First-principles data

Formula & Space group & System & Method & Remark & E$_{vac}$ − E$_{CBM}$ [eV] & experimental value \\
\hline
In$_5$GaTe$_2$Se$_4$ & No. 8 & nanosheet, 1 layer & r²SCAN+rVV10 & doubtful & 4.39 & - \\
matlockite-type bismuth(III) oxychloride & - & nanosheet, 1 layer & PBE+D3(BJ) & - & 4.65 & - \\
6H-CdI2 & P3m1 & sheet, 2 layers & DFT-LDA & - & 4.15 & - \\
beryllium difluoride & No. 180 & (10$\bar{1}$1) slab, 10.0 Å film & PBE+D3(BJ) & - & 2.54 & - \\
Hg3AsSe3SI & P63mc & sheet, 3 layers & r²SCAN+D3(BJ) & doubtful & 3.94 & - \\
zirconium chloronitride & No. 166 & nanosheet, 2 layers & DFT-LDA & - & 4.92 & - \\
cesium silicofluoride & No. 225 & (110) slab, 12.5 Å film & DFT (PBEsol) & - & 1.22 & - \\
Ga$_2$AlPAs$_2$ & No. 44 & (010) slab, 5.9 Å film & PBEsol+D3 & - & 5.11 & - \\
indium gallium zinc oxide & No. 160 & (11$\bar{2}$0) slab, 5.0 Å film & DFT (PBEsol) & - & 4.74 & - \\
CdO & F-43m & (110) surface, 3.6 Å film & PBE+D3 & - & 4.57 & - \\
Hg$_2$ZnS$_2$Se & No. 156 & (11$\bar{2}$0) slab, 8.3 Å film & PBEsol+D3(BJ) & - & 4.73 & - \\
2H-WSSe & No. 186 & nanosheet, 2 layers & PBE0@PBE & doubtful & 2.72 & - \\
silver pertechnetate & No. 88 & (001) slab, 11.1 Å film & rSCAN & - & 5.81 & - \\
cadmium metasilicate & No. 12 & (100) slab, 20.2 Å film & DFT (PBE) & - & 4.90 & - \\
W$_2$MoS$_6$ & No. 8 & nanosheet, 3 layers & HSE06@PBE & doubtful & 3.79 & - \\
rhombohedral diindium trioxide & - & (0001) slab, 9.7 Å film & r²SCAN+D4 & - & 4.81 & In2O3 (Ia-3): electron affinity = 4.45 eV \\
Al3BP4 & Cm & (010) surface, 5.6 Å film & PBE0@PBE & - & 4.22 & - \\
Pb$_4$S$_3$Se & No. 166 & (11$\bar{2}$0) slab, 10.5 Å film & DFT (PBE) & - & 4.26 & - \\
GeSe & - & Pb substituting for Ge in a sheet, 1 in 16 & DFT (PBEsol) & doubtful & 3.34 & - \\
GaAlP$_2$ & No. 115 & (100) slab, 9.7 Å film & DFT (PBE) & - & 4.48 & - \\
4H-carborundum & - & (10$\bar{1}$0) slab, 10.7 Å film, hydrogen-capped & r2SCAN meta-GGA & - & 2.22 & - \\
ditantalum pentoxide & No. 65 & (010) slab, 12.9 Å film & DFT-LDA & - & 5.06 & Ta2O5 (phase not stated): electron affinity = 3.3 eV \\
Al$_4$PAsSb$_2$ & No. 8 & (010) slab, 4.1 Å film & HSE06 hybrid DFT & - & 3.44 & - \\
4H-germanium & - & (0001) slab, 13.3 Å film, hydrogen-capped & DFT (PBE) & - & 4.27 & - \\
GaAl$_2$As$_3$ & No. 119 & (100) slab, 8.0 Å film & DFT (PBE) & - & 4.16 & - \\
ZrSSe & No. 164 & nanosheet, 1 layer & rev-vdW-DF2 & doubtful & 5.32 & - \\
Li2HfN2 & P-3m1 & (10-11) surface, 5.0 Å film & PW91 & - & 0.60 & - \\
silicon(IV) oxide & No. 33 & (010) slab, 14.3 Å film & DFT (PBE) & - & 4.32 & SiO2 (phase not stated): electron affinity = 0.9 eV \\
bismuth tellurium iodide & No. 186 & nanosheet, 1 layer & r²SCAN+D3(BJ) & doubtful & 3.94 & - \\
BiSbSeTe$_2$ & No. 160 & nanosheet, 2 layers & DFT-LDA & doubtful & 4.54 & - \\
α-molybdic anhydride & No. 62 & nanosheet, 1 layer & r²SCAN+rVV10 & - & 6.89 & MoO3 (Pnma): electron affinity = 6.4 eV \\
orthorhombic indium(II) sulfide & - & (001) slab, 3.9 Å film & HSE06@PBE & - & 3.82 & - \\